Simulation summary

The reaction Si2H6(g) → SiH3* + SiH3* (dissociative adsorption; the two halves go to the two atoms of one dimer) at whichever two nearby dimer atoms give the lowest path (bare Si and bare Si) on adsorbate-free Si(001)-(2×1) (slab model with a 2.36 nm² lateral cell) was studied in rev-vdW-DF2//r2SCAN+rVV10 (remark: not checked against measurements), where its adsorption energy before reaction, E(adsorbed) − E(separated) equals -0.60 eV and its reaction energy ΔE, separated reactants → product equals -2.36 eV.